* the gas-phase ion-pair formation e⁻ + Si(NMe2)(OMe) → Si(OMe)⁻ + NMe2⁺ (rearranged) + e⁻: B2GP-PLYP-D3(BJ)//ωB97X-D3(BJ) (remark: not checked against measurements) thermochemical onset at 0 K 9.30 eV
* low-cristobalite SiO2 (101) facet terminated by single silanols at 4.9/nm², Zr atom (in C13H17O4Zr; bonded to O and 6 C, and to O of the surface) of the adsorbed product of the step O-Zr(MeCp)2(OMe)* + O3 → O-Zr(MeCp)(OMe)(MeCpO3)* (earlier: Zr(MeCp)2Me(OMe) binds at O-H and loses Me as CH4), θ = 0.61 nm⁻²: r2SCAN+rVV10 (remark: the product may have lower forms) r(Zr-O) 2.00 Å, shortest Zr-C bond distance 2.30 Å, distance from Zr to its farthest bonded C neighbor 2.54 Å, Zr(adsorbate)-O(surface) bond distance 1.96 Å, height relative to the topmost heavy atom of the surface before adsorption 1.9 Å